compound  space group  theory  mobility of electrons in the cell [cm²/(V s)]  mobility of holes in the cell [cm²/(V s)]
Na2PdSe2  Cmc21  AMSET (on r²SCAN's bands)  28.4  8.6
Ruddlesden–Popper Sr3Ti2O7  #139  AMSET (on r²SCAN+U's bands)  71.6  12.4
orthorhombic LaGaO3  Pnma  AMSET (on r²SCAN's bands)  75.8  7.1
Cs2MoS4 (caesium tetrathiomolybdate)  #62  AMSET (on r²SCAN's bands)  3.1  1.4
monoclinic Ba2BiTaO6  -  AMSET (on r²SCAN's bands)  63.7  79.0
chalcopyrite BeSnAs2  #122  AMSET (on r²SCAN's bands)  408.8  378.8
Cs2HgSe2  #55  AMSET (on r²SCAN's bands)  12.4  1.1
AgAlTe2 (silver aluminum ditelluride)  #122  AMSET (on r²SCAN's bands)  608.6  89.6